At the ωB97X-D3(BJ) level, gaseous Zr(NMe2)2⁻ (doublet, anion of: bis(dimethylamido)zirconium) shows a Hirshfeld charge on the Zr atom of -0.21 e, a Hirshfeld charge on each dimethylamido ligand of -0.40 e, a Hirshfeld spin population on the Zr atom of 0.98 and a Hirshfeld spin population on each dimethylamido ligand of 0.01.
At the ωB97X-D3(BJ) level, gaseous ZrClBr2 (name: dibromochlorozirconium) shows a Hirshfeld charge on the Zr atom of 0.51 e, a Hirshfeld charge on the Cl atom of -0.19 e, a Hirshfeld charge on each Br atom of -0.16 e, a Hirshfeld spin population on the Zr atom of 0.96, a Hirshfeld spin population on the Cl atom of 0.01 and a Hirshfeld spin population on each Br atom of 0.01.
At the ωB97X-D3(BJ) level, gaseous ZrO(OH)2 (name: dihydroxooxozirconium) shows a Hirshfeld charge on the Zr atom of 1.00 e, a Hirshfeld charge on the lone O on the central Zr of -0.51 e and a Hirshfeld charge on each hydroxo ligand of -0.24 e.
At the ωB97X-D3(BJ) level, gaseous ZrH2F⁻ (triplet, anion of: fluorodihydridozirconium) (remark: a ground state's spin is unsure) shows a Hirshfeld charge on the Zr atom of -0.07 e, a Hirshfeld charge on each H atom of -0.28 e, a Hirshfeld charge on the F atom of -0.36 e, a Hirshfeld spin population on the Zr atom of 1.91, a Hirshfeld spin population on each H atom of 0.04 and a Hirshfeld spin population on the F atom of 0.02.
According to ωB97X-D3(BJ), gaseous Zr(CF3)Cl3 (name: trichloro(trifluoromethyl)zirconium) has a Hirshfeld charge on the Zr atom of 0.66 e, a Hirshfeld charge on the trifluoromethyl ligand of -0.22 e and a Hirshfeld charge on each Cl atom of -0.14 e.
At the ωB97X-D3(BJ) level, gaseous Zr(OiPr)2⁺ (doublet, cation of: diisopropoxozirconium) shows a Hirshfeld charge on the Zr atom of 1.01 e, a Hirshfeld charge on each isopropoxo ligand of -0.01 e, a Hirshfeld spin population on the Zr atom of 0.97 and a Hirshfeld spin population on each isopropoxo ligand of 0.01.
According to ωB97X-D3(BJ), gaseous Zr(NHMe)(OMe)3⁻ (doublet, anion of: trimethoxo(methylamido)zirconium) (remark: the ion is at best metastable) has a Hirshfeld charge on the Zr atom of 0.45 e, a Hirshfeld charge on the methylamido ligand of -0.33 e, a least positive Hirshfeld charge on one methoxo ligand of -0.38 e, a most positive Hirshfeld charge on one methoxo ligand of -0.37 e, a Hirshfeld spin population on the Zr atom of 0.81 and a Hirshfeld spin population on the methylamido ligand of 0.03.
According to ωB97X-D3(BJ), gaseous ZrCl4(NCMe) (name: (acetonitrile)tetrachlorozirconium) has a Hirshfeld charge on the Zr atom of 0.57 e, a Hirshfeld charge on each Cl atom of -0.20 e and a Hirshfeld charge on the acetonitrile ligand of 0.24 e.
At the ωB97X-D3(BJ) level, gaseous Zr(SiMe3)Cl3 (name: trichloro(trimethylsilyl)zirconium) shows a Hirshfeld charge on the Zr atom of 0.53 e, a Hirshfeld charge on the trimethylsilyl ligand of 0.00 e and a Hirshfeld charge on each Cl atom of -0.17 e.
At the ωB97X-D3(BJ) level, gaseous ZrH4⁺ (doublet, rearranged, cation of: zirconium tetrahydride) shows a Hirshfeld charge on the Zr atom of 1.13 e, a least positive Hirshfeld charge on one H atom of -0.11 e, a most positive Hirshfeld charge on one H atom of 0.05 e, a Hirshfeld spin population on the Zr atom of 0.96, a lowest Hirshfeld spin population on one H atom of 0.00 and a highest Hirshfeld spin population on one H atom of 0.02.
According to ωB97X-D3(BJ), gaseous Zr(SH)4⁺ (doublet, cation of: tetrakis(sulfanyl)zirconium) has a Hirshfeld charge on the Zr atom of 0.64 e, a least positive Hirshfeld charge on one sulfanyl ligand of 0.01 e, a most positive Hirshfeld charge on one sulfanyl ligand of 0.17 e, a Hirshfeld spin population on the Zr atom of -0.02, a lowest Hirshfeld spin population on one sulfanyl ligand of 0.01 and a highest Hirshfeld spin population on one sulfanyl ligand of 0.49.
At the ωB97X-D3(BJ) level, gaseous ZrO(OH)2⁺ (doublet, cation of: dihydroxooxozirconium) shows a Hirshfeld charge on the Zr atom of 1.31 e, a Hirshfeld charge on the lone O on the central Zr of -0.16 e, a Hirshfeld charge on each hydroxo ligand of -0.08 e, a Hirshfeld spin population on the Zr atom of 0.03, a Hirshfeld spin population on the lone O on the central Zr of 0.93 and a Hirshfeld spin population on each hydroxo ligand of 0.02.